HSE06 gives Cs2Rh2NiS4 (#67) a cell volume per atom of 25.7 Å³ per atom.
PET-MAD-S 1.6 (machine-learned potential) gives Cs3PO2S2 (#44) a cell volume per atom of 30.3 Å³ per atom.
PBEsol predicts that Sc2Co2Ge3 (Cmcm) has a cell volume per atom of 15.2 Å³ per atom.
r2SCAN gives pyrochlore bismuth pyrostannate (#227) a cell volume per atom of 13.7 Å³ per atom.